DFT results

crystal; functional; remark; electronic reaction energy [eV]; reaction free energy with each gas at 1 bar (200 °C) [eV]; reaction free energy with each gas at 1 bar (300 °C) [eV]; reaction free energy with each gas at 1 bar (400 °C) [eV]
the reaction Mo(C6H6)2(g) + 6 CH3CH(CH3)OH(g) → Mo(s) + 6 CH3C(CH3)O(g) + 6 C2H4(g); optB88-vdW//rev-vdW-DF2; this method missed its lab check, putting depositions too far uphill; 3.88; -1.49; -2.48; -3.46